DFT results

HSE06 run on Ti2Ir2In (P4/mbm) finished: N(E) within ~0.4 eV of EF = 0.506 states/eV per atom
r2SCAN run on MgLa2 (I4/mmm), Y atom occupying a La lattice site, 1 of 18 replaced finished: N(E) within ~0.4 eV of EF = 1.159 states/eV per atom
PBEsol run on La8Ge5Bi (I-4), Si atom occupying a Ge lattice site (site 1 of 2), 1 of 10 replaced finished: N(E) within ~0.4 eV of EF = 0.645 states/eV per atom
HSE06 run on MgCuP (P63/mmc) finished: N(E) within ~0.4 eV of EF = 0.047 states/eV per atom
r2SCAN run on chromium gallium carbide MAX phase, Cu atom occupying a Cr lattice site, 1 of 16 replaced (remark: doubtful) finished: N(E) within ~0.4 eV of EF = 0.533 states/eV per atom, spin polarisation in the vicinity of the Fermi level = 43.46 %, total spin magnetic moment of the cell = 15.16 μ_B, maximum site-projected spin moment = 2.332 μ_B
HSE06 run on Y5SiSe5 (P-1), neutral vacant Y site (site 3 of 3), supercell size: 33 atoms finished: N(E) within ~0.4 eV of EF = 0.068 states/eV per atom
r2SCAN run on Ga2Sn2Bi (I4/mmm), neutral Ga vacancy, 25-atom cell (remark: doubtful: the cells may differ in a second way, such as a distortion that only some of them made, so their differences needn't come from the stated change) finished: N(E) within ~0.4 eV of EF = 0.435 states/eV per atom
MVS run on TiCoAl2 (P4/mmm), neutral Al vacancy, 32-atom cell finished: N(E) within ~0.4 eV of EF = 0.827 states/eV per atom
GFN1-xTB (tight binding) run on NbW2SSe5 (Cm) finished: N(E) within ~0.4 eV of EF = 0.519 states/eV per atom
r2SCAN-L run on Mo3VS6Se2 (Imm2), Te atom occupying a Se lattice site, 1 of 4 replaced (remark: doubtful) finished: N(E) within ~0.4 eV of EF = 0.353 states/eV per atom
LDA run on Li2BaCd2Ge2 (R-3m), In substituting for Ge, 1 in 8 finished: N(E) within ~0.4 eV of EF = 0.289 states/eV per atom
r2SCAN run on Cu2Au2In5Sn3 (Fmm2) finished: N(E) within ~0.4 eV of EF = 0.316 states/eV per atom, formation energy referenced to the I-42m phases of Au4In5Sn3 and Cu4In5Sn3 = 6.383 meV/atom
r2SCAN run on CaCu2O3 (Pmmn), Li atom occupying a Ca lattice site, 1 of 8 replaced finished: N(E) within ~0.4 eV of EF = 0.255 states/eV per atom
PBEsol run on Pd12AgSn3 (P4/mmm), neutral B interstitial defect, supercell size: 32 atoms (remark: doubtful) finished: N(E) within ~0.4 eV of EF = 0.554 states/eV per atom
HSE12 run on Ti2AlN (R3m), neutral vacant Ti site (site 2 of 2), supercell size: 28 atoms finished: N(E) within ~0.4 eV of EF = 0.291 states/eV per atom
HSE12s run on A15 V3Sn finished: N(E) within ~0.4 eV of EF = 0.844 states/eV per atom
r2SCAN run on Ta2Co5NiAl4 (I4/mmm) finished: N(E) within ~0.4 eV of EF = 0.529 states/eV per atom, formation energy referenced to the P4/mmm phases of TaCo3Al2 and TaNi3Al2 = 2.750 meV/atom
r2SCAN+SOC run on Ir3Ni (P-6m2), neutral vacant Ir site (next to 12 Ir), supercell size: 36 atoms finished: N(E) within ~0.4 eV of EF = 1.276 states/eV per atom
r2SCAN run on Ta2Se (P4/nmm), Sb atom occupying a Ta lattice site (13-fold site), 12.5% Sb doping (remark: doubtful: the average over energy may be far from the value at the Fermi level itself, and can even change the other way) finished: N(E) within ~0.4 eV of EF = 0.487 states/eV per atom
r2SCAN run on CoPd (P-6m2), Ni atom occupying a Pd lattice site (site 1 of 2), 6.25% Ni doping finished: N(E) within ~0.4 eV of EF = 0.874 states/eV per atom, spin polarisation in the vicinity of the Fermi level = -66.76 %, total spin magnetic moment of the cell = 36.52 μ_B, maximum site-projected spin moment = 2.245 μ_B
PBEsol run on Ca2RuNiGe2 (P-4m2), Co atom occupying a Ru lattice site, 1 of 4 replaced finished: N(E) within ~0.4 eV of EF = 0.659 states/eV per atom, spin polarisation in the vicinity of the Fermi level = 1.56 %, total spin magnetic moment of the cell = 1.049 μ_B, maximum site-projected spin moment = 0.750 μ_B
HSE12 run on Hf2Mn3Fe (R-3m), neutral Mn antisite on the Hf site, supercell size: 24 atoms (remark: doubtful: the average over energy may be far from the value at the Fermi level itself, and can even change the other way) finished: N(E) within ~0.4 eV of EF = 0.270 states/eV per atom
PBEsol run on BaRhCuSn2 (F222) (remark: doubtful: it relaxed to a cell whose proportions differ from the given one's by over 8%) finished: N(E) within ~0.4 eV of EF = 0.696 states/eV per atom
MVS run on TaMo3S6Se2 (P-6m2) finished: N(E) within ~0.4 eV of EF = 0.171 states/eV per atom
optPBE-vdW run on In3Te4 (R-3m), Al atom occupying an In lattice site (site 1 of 2), 1 of 12 replaced (remark: doubtful) finished: N(E) within ~0.4 eV of EF = 0.299 states/eV per atom
SCAN+rVV10 run on Hf6VSb2 (P31m), neutral Hf antisite on the Sb site, supercell size: 27 atoms finished: N(E) within ~0.4 eV of EF = 0.837 states/eV per atom
PBEsol run on AuAgIn4 (P4/mmm), Pt atom occupying an Ag lattice site, 1 of 4 replaced finished: N(E) within ~0.4 eV of EF = 0.342 states/eV per atom
PBEsol run on PdIn6 (P4/mmm), neutral vacant In site (site 2 of 3), supercell size: 28 atoms finished: N(E) within ~0.4 eV of EF = 0.468 states/eV per atom
r2SCAN run on Sc4Ru3Pd (P4/mmm), neutral vacant Ru site (site 2 of 3), supercell size: 32 atoms finished: N(E) within ~0.4 eV of EF = 0.460 states/eV per atom
r2SCAN run on CaLaSe2 (I41/amd), Br substituting for Se, 1 in 16 finished: N(E) within ~0.4 eV of EF = 0.409 states/eV per atom
PBEsol run on Fe5Co2Ni (I4/mmm), neutral Co antisite on the Fe site (next to 8 Fe), supercell size: 32 atoms finished: N(E) within ~0.4 eV of EF = 0.922 states/eV per atom, spin polarisation in the vicinity of the Fermi level = -58.17 %, total spin magnetic moment of the cell = 68.63 μ_B, maximum site-projected spin moment = 2.724 μ_B
PBEsol run on Ca2CuGa3Al4 (P-4m2), neutral Ga antisite on the Al site (site 1 of 3), supercell size: 30 atoms finished: N(E) within ~0.4 eV of EF = 0.270 states/eV per atom